Computed values

Formula	Space group	Functional	DOS near EF (about ±0.4 eV) [states/eV per atom]
Pt2NiPdTe8	P-1	r²SCAN+rVV10	0.430